DFT-r2SCAN gives delafossite AgScO2 an average vibrational frequency of the silver atoms of 108 1/cm, an average vibrational frequency of the scandium atoms of 274 1/cm and an average vibrational frequency of the oxygen atoms of 435 1/cm.
DFT-r2SCAN predicts that Y3Au3Sb4 [I-43d] has an average vibrational frequency of the yttrium atoms of 120 1/cm, an average vibrational frequency of the gold atoms of 87 1/cm and an average vibrational frequency of the antimony atoms of 120 1/cm.